| Formula | Symmetry | Case | Theory | Remark | Result |
|---|---|---|---|---|---|
| Ti₂CN | I4₁/amd | O interstitial, most stable site, O takes a site of N and pushes that atom out, O next to 6 Ti and 1 C, one N atom moved from its own site to a site of C, host C displaced off the lattice sites, O taken from O2 gas | PBEsol on rescaled r²SCAN geometries | not checked against measurements; the lowest interstitial has a host atom off its site, which may take a high barrier to reach; in the undisturbed crystal it would dissolve less, bind to vacancies much more strongly and perhaps move faster | heat of solution without zero-point correction 0.37 eV; heat of solution with the ZPE correction calculated in r2SCAN 0.39 eV |
| an extra Li atom in amorphous ZrB2 | - | relaxed from the largest voids, mean over sites | DFT (r2SCAN) | not checked against measurements; a learned potential made the glass | heat of solution relative to bulk Li 0.31 eV |